Computed values

Ge(100)-(2×1) with 0.5 ML OH and 0.5 ML H (one of each on every dimer, OH all on one side of the row), band of the antisymmetric C-H stretch of CH3 bonded to C (6 modes per cell) at the reacting site after the step O-H* + Hf(NEtMe)4 → O-Hf(NEtMe)3* + HNEtMe, A_cell = 1.3 nm² by rev-vdW-DF2 (remark: the product may have lower forms) -> intensity-weighted centroid of the harmonic frequencies 3004 cm-1